Task: estimate the vdW-DF-C09 result for cadmium chloride in No. 166.
Answer: K_0 26 GPa